LAK on r2SCAN+rVV10 geometries gives Te-site-doped 2H-MoTe₂ (P63/mmc) with an atomic ratio Si/(Te + Si) of 2.08% (5.4×10²⁰ cm⁻³) (layered bulk, periodic dopants (q = 0), undoped r2SCAN+rVV10 cell, w/o SOC) (remark: not checked against measurements) an energy of the K conduction-band valley above the conduction-band minimum (undoped host) of 0.172 eV, a shift on doping of the K conduction valley relative to the conduction band minimum of -0.005 eV, an energy separation of the K valence valley below the VBM in the pristine host of 0.025 eV and a doped-minus-undoped depth of the valence valley at K below the valence band edge of 0.011 eV.